DFT results

Q: What does RPBE give for W solute atom at the [001] symmetric tilt Σ5 (210) grain boundary in face-centred cubic Cu (area per solute atom of 0.86 nm²) (remark: only its sign in r2SCAN was checked against measurements)?
A: The Rice-Wang change in the work of separation per solute atom (negative if embrittling) (solute left where the cleavage finds it) is 1.68 eV.

Task: estimate the B3LYP-D4/C-PCM result for Si-N cleavage by F⁻(aq) + NH4⁺(aq) in Si(NH2)3-NH2 (SiN cluster model) (3 extra explicit H2O, [preassociated etchant] = 1 M, associative mechanism) (remark: this method missed its lab check; ωB97M-V's Si-N barriers are far below those from measured etch rates).
Answer: Gibbs energy rise at 25 °C (between the two points that set ωB97M-V's barrier) 50.7 kJ/mol

Task: estimate the rev-vdW-DF2 result for Au substitutional at the Se site of freestanding single-layer 2H-WSe2 (remark: not checked against measurements).
Answer: formation energy when neutral (from fcc Au and solid Se) 3.21 eV

Task: estimate the rev-vdW-DF2//r²SCAN+rVV10 result for the F adatom on GaN(0001) with 3/4 of the top-layer Ga atoms capped by OH and 1/4 by H2O (coverage of 0.95 nm⁻²) (remark: not checked against measurements; the slab has an unscreened polarization field; the surface is metastable, as it has a lower form; a bond of the surface opens).
Answer: adsorption energy (negative if bound) -1.98 eV and adsorption energy (against half a free F2 molecule) -0.80 eV

Q: What does rev-vdW-DF2 give for Al_5/GaAs(110) (clean surface) (lowest-energy structure found, unreacted with the surface) (remark: the same calculation in r2SCAN+rVV10 missed its lab check; the program warned about an electronic state; the flat form isn't level)?
A: The binding energy per atom against isolated adatoms (positive if bound) is 0.60 eV, the energy per atom relative to the bulk metal is 0.59 eV, the binding energy per atom against free atoms (positive if bound) is 2.76 eV and the energy to split into adsorbed clusters of 3 and 2 atoms is 1.15 eV.

Q: What does B2GP-PLYP-D3(BJ)//ωB97X-D3(BJ) give for the gas-phase dissociative electron attachment e⁻ + SiPh(OMe)2 → Si(OMe)2 + Ph⁻ (remark: not checked against measurements)?
A: The thermochemical threshold energy at 0 K is 1.14 eV.

Task: estimate the LAK on r²SCAN geometries result for an O atom (bonded to 1 In, 2 Ga and 1 Zn; to 1 In, 1 Ga and 1 Zn without the defect; 3.44 Å from the defect) at interstitial H (charge -1; as a hydroxyl; nearest metals In at 2.6 Å, Ga at 2.6 Å, Ga at 3.1 Å, In at 3.3 Å and Ga at 3.4 Å) in amorphous InGaZnO4 of low density (5.53 g/cm³) (remark: such values missed their lab check; a learned potential made the glass; metals trap two of the electrons, and in HSE06 such forms are almost never as stable as charge +1).
Answer: quadrupole coupling C_Q of ¹⁷O 2.33 MHz

Task: estimate the rev-vdW-DF2//r²SCAN+rVV10 result for the reaction O-H* + Mo(C6H6)2 → O-Mo(C6H6)(C6H6·H)* on Cu2O(100) with 5.6 bridging OH/nm² (model of native copper oxide) (1.43 nm² of surface per supercell) (remark: r2SCAN+rVV10 missed its lab check on barriers; a lower path may exist; a structure isn't fully relaxed).
Answer: transition-state energy (relative to the separated reactants) 0.83 eV

Q: What does rev-vdW-DF2//r²SCAN+rVV10 give for the etch step *In + *PH2 + HCl(g) → *In-Cl + PH3(g) (HCl turning PH2 into PH3; once the site has reacted with 2 HCl) on clean InP(110) (periodic surface cell, 1.47 nm² in area) (remark: not checked against measurements; a higher saddle may lie on the way; the barrier may be largely the molecule's release from another site; the reference surface relaxed to a lower form)?
A: The activation barrier (from the adsorbed state) is 0.63 eV, the transition-state energy (relative to the separated reactants) is -0.01 eV and the reverse barrier (from the adsorbed products) is 0.27 eV.

Q: What does HSE06 on r²SCAN+rVV10 geometries give for t-phase ZrO2 (space group P42/nmc) (polar-phase (111) in-plane lattice, ε_∥ = -3%, this phase in its lowest-energy epitaxial orientation) (remark: the same calculation in r2SCAN+rVV10 missed its lab check; the tetragonal cell is distorted, and is tetragonal only on average)?
A: The energy relative to the polar Pca21 film is -47.2 meV per formula unit.

Q: What does r²SCAN+rVV10 give for a vacuum-separated Hf0.5Zr0.5O2 (001) slab containing 6 cation layers and constructed from the monoclinic structure (space group P21/c) (alternating Hf and Zr planes, +3% biaxial strain, clean surfaces) (remark: this method missed its lab check)?
A: The change from the bulk in the spacing between cation layers 1 and 2 (counted from the surface, mean of both faces) is 4.9 %, the change from the bulk in the spacing between cation layers 2 and 3 (counted from the surface, mean of both faces) is 1.9 % and the change from the bulk in the spacing between cation layers 3 and 4 (counted from the surface, mean of both faces) is 2.1 %.

Q: What does HSE06-D3(BJ)//r²SCAN+rVV10 give for the etch reaction InF3(s) + HBr(g) → InF2Br(g) + HF(g) of crystalline InF3 in R-3c (remark: only r2SCAN+rVV10 has a lab check's verdict)?
A: The overall reaction energy per atom removed is 2.35 eV.

Q: What does r²SCAN ΔSCF on r²SCAN+rVV10 geometries give for a surface N atom (bonded to 5 W; level with the surface's top heavy atom; one of 8 alike) of bare tetragonal W2N(001), of the β-Mo2N type (remark: its lab check passed, but had no case like this; the surface is metastable, as it has a lower form)?
A: The core-level N 1s binding energy (from the Fermi level, calibrated to one measured line) is 398.32 eV, the core-level N 1s binding-energy shift (relative to the substrate's own line) is -0.12 eV, the initial-state part of the N 1s shift (relative to the substrate's own line) is 0.02 eV and the final-state (screening) part of the N 1s shift (relative to the substrate's own line) is -0.14 eV.

Task: estimate the DFT-r2SCAN result for vacancy-assisted Al migration in Zr in P63/mmc, hexagonal (substituting for Zr, as a complex with a vacant Zr site) (remark: this method missed its lab check on differences between solutes).
Answer: activation energy of diffusion with equilibrium vacancies 3.43 eV and activation energy of diffusion at a fixed vacancy concentration 1.14 eV

Task: estimate the ωB97M-V with measured sublimation enthalpies result for the reaction Rh(MeCp)(chd)(g) + 5/4 HCHO(g) → Rh(s) + 2 C6H6(g) + 5/4 CO(g) + 11/4 H2(g) (chd: 1,3-cyclohexadiene) (remark: this method missed its lab check).
Answer: reaction enthalpy at 298 K -0.81 eV

Q: What does r²SCAN-D4/SMD//B3LYP-D4 with 12 explicit outer waters give for the reaction of [Bi(H2O)8]³⁺ with NH2OH in water to yield [Bi(NH2OH)(H2O)7]³⁺ and H2O (ligand, in any protonation state: hydroxylamine) (remark: the same calculation in ωB97M-V/SMD missed its lab check; the method's mean absolute error on like measurements is 1.9 log units)?
A: The log10 of the binding constant at 25 °C is 4.8.

Q: What does r²SCAN+rVV10 give for the reaction AsH2C(CH3)3(g) → AsHC(CH3)3* + H* (dissociative adsorption) at the two atoms of one dimer (bare Ge and bare Ge) on clean Ge(001)-2×1 (2.56 nm² cell)?
A: The zero-point correction to the activation barrier (from the adsorbed state) is -0.08 eV, the zero-point correction to the transition-state energy (relative to the separated reactants) is -0.06 eV, the zero-point correction to the adsorption energy before reaction is 0.02 eV and the zero-point correction to the reaction energy (from the separated reactants to the product) is 0.01 eV.

Q: What does harmonic transition-state theory on optB88-vdW//rev-vdW-DF2 give for Ir(CH2CHCH2)(CO)3* → Ir(CH2CHCH2)(CO)2* + CO* on Ir(111) (remark: the same calculation in rev-vdW-DF2 missed its lab check on barriers; a bond is so stretched that an adsorbate may be little more than its pieces; a ligand is bound by another atom than usual; it probably has a faster way to split)?
A: The log10 of the forward rate constant in s⁻¹ (200 °C) is 12.5, the log10 of the forward rate constant in s⁻¹ (300 °C) is 12.6 and the log10 of the forward rate constant in s⁻¹ (400 °C) is 12.7.

Task: estimate the ωB97M-V//ωB97X-D3(BJ) result for the gas-phase reaction e + ZrCl(NH2) → Zr(NH2) + Cl⁺ + 2e (remark: not checked against measurements; a ground state's spin is unsure).
Answer: thermochemical threshold energy at 0 K 18.12 eV

Q: What does DFT-r2SCAN give for a vacant Si site in low quartz (SiO2) (spin magnetic moments of 1 and 0 μB in charge states -1 and -2, respectively, metastable in charge state -1) (remark: one charge is never the lowest (negative U); this method missed its lab check)?
A: The transition level above valence band (-1/-2) is 2.97 eV and the transition level below conduction band (-1/-2) is 3.63 eV.

Q: What does DFT-HSE06 give for a H interstitial defect in Si (ground-state structure at each charge state q)?
A: The relaxation volume (charge -1, Fermi level at the valence band top) is 0.2 Å³, the relaxation volume (charge -1, Fermi level at the conduction band bottom) is 3.1 Å³, the slope of the formation energy with tensile biaxial strain in the (001) plane (charge -1, Fermi level at the valence band top) is -2 meV/%, the slope of the formation energy with tensile strain under uniaxial stress along [110] (charge -1, Fermi level at the valence band top, minimum over orientations) is -8 meV/% and the slope of the formation energy with tensile strain under uniaxial stress along [110] (charge -1, Fermi level at the valence band top, maximum over orientations) is 7 meV/%.

Task: estimate the DFT-r2SCAN result for an interstitial In atom in a-SiOₓ (x = 1.5) (net charge +1, mean of per-cell minimum-energy sites) (remark: this method missed its lab check; the glass is a bond-switching model).
Answer: distance from In to its nearest atom 2.71 Å

Task: estimate the CCSD(T)//PBE0-D3(BJ) result for the gas-phase reaction CH3 → CH2 + H.
Answer: bond dissociation enthalpy at 298 K 460.4 kJ/mol

Task: estimate the r²SCAN+rVV10//rev-vdW-DF2 result for the reaction cyclo[CH2CH2CH2CHCHCH]* → chd* + H* on Si-terminated C54-TiSi2(111) (chd: 1,3-cyclohexadiene) (remark: the same calculation in rev-vdW-DF2 missed its lab check).
Answer: activation barrier from the adsorbed reactant 1.03 eV